Calculated properties

- TiLi2S3 (space group C2/m): HSE06 with spin-orbit coupling where it matters, over all directions electron effective mass 0.96 m_e
- Ba2PbTiO6 (space group Fm-3m): r2SCAN, without spin-orbit coupling, over all directions electron effective mass 0.38 m_e
- In2TeS5 (space group Pnma), carriers: electrons: HSE06 with spin-orbit coupling where it matters, over all directions electron effective mass 0.57 m_e
- AlNa2GeO3N (space group Pmn21): r2SCAN electron effective mass 0.37 m_e
- GaGeSe (space group P63mc): HSE06 with spin-orbit coupling where it matters electron effective mass 0.13 m_e
- In5As3Se3 (space group Pmm2): HSE06 with spin-orbit coupling where it matters, over all directions electron effective mass 0.10 m_e
- Cd2CaP2 (space group P-3m1): HSE06 with spin-orbit coupling where it matters electron effective mass 0.15 m_e
- GaBeAsTe (space group Pmn21): HSE06 with spin-orbit coupling where it matters, over all directions electron effective mass 0.35 m_e
- pyrochlore yttrium zirconate: r2SCAN, without spin-orbit coupling, over all directions electron effective mass 0.82 m_e
- germanium selenide (space group P3m1): HSE06 with spin-orbit coupling where it matters, over all directions electron effective mass 0.28 m_e
- Mg2SeS (space group R-3m): HSE06 with spin-orbit coupling where it matters, over all directions electron effective mass 0.48 m_e
- ZnAg2SiO4 (space group Pc), carriers: electrons: HSE06 with spin-orbit coupling where it matters electron effective mass 0.38 m_e
- PbTlF3 (space group Pm-3m): HSE06 with spin-orbit coupling where it matters electron effective mass 0.92 m_e
- willemite-II silicon nitride (space group I-43d): HSE06 with spin-orbit coupling where it matters, over all directions electron effective mass 0.67 m_e [experiment: Si3N4 (amorphous): electron mass = 0.5 m_e (film, approximate value)]
- ZnNaP (space group P4/nmm): HSE06 with spin-orbit coupling where it matters electron effective mass 0.28 m_e
- cesium strontium iodide (space group Cmcm): r2SCAN, without spin-orbit coupling, over all directions electron effective mass 0.63 m_e
- SrPbSe2 (space group R-3m): r2SCAN+rVV10, without spin-orbit coupling electron effective mass 0.27 m_e
- Hf3Ba3Si2O13 (space group P-62m): r2SCAN, without spin-orbit coupling, over all directions electron effective mass 1.42 m_e
- α-lead fluoride, carriers: both: HSE06 with spin-orbit coupling where it matters electron effective mass 1.02 m_e
- Al2GeSiTe2 (space group R3m): HSE06 with spin-orbit coupling where it matters, over all directions electron effective mass 0.58 m_e
- BiSbS3 (space group C2/m): HSE06 with spin-orbit coupling where it matters electron effective mass 0.38 m_e
- ZnSi2As2 (space group I41/amd): HSE06 with spin-orbit coupling where it matters, over all directions electron effective mass 0.14 m_e
- SnICl (space group Pmn21), carriers: electrons: HSE06 with spin-orbit coupling where it matters, over all directions electron effective mass 0.72 m_e
- Si8BC8P (space group P3m1): r2SCAN+rVV10, without spin-orbit coupling, over all directions electron effective mass 0.36 m_e